Calculated properties

* O vacancy with added NH near the interface of SiO2 on the polar faces of 4H-SiC, 0.9 Å into a-SiO2 from interface 1, SiO2/4H-SiC(0001) (Si face): HISS (remark: one site in one model; not checked against measurements) free-radical NH binding energy (positive for binding), total charge 0 unchanged 6.29 eV, binding energy (positive if bound) relative to a free NH radical (Fermi level at the VBM of 4H-SiC) 4.94 eV, binding energy (positive if bound) relative to a free NH radical (Fermi level at mid-gap of 4H-SiC) 6.29 eV, binding energy (positive if bound) relative to a free NH radical (Fermi level at the CBM of 4H-SiC) 6.29 eV
* near-interface O vacancy with added NH, for a-SiO2 on a-InGaZnO4, 2.2 Å from interface 1 on the amorphous InGaZnO4 side: HISS (remark: one site in one model; a lower structure may be missing; the passivant doesn't stay bonded at the defect; includes a wider rearrangement of the stack; an unsure charge correction; not checked against measurements) energy required to remove the bound NH as a free radical with the electron chemical potential at mid-gap of amorphous InGaZnO4 3.44 eV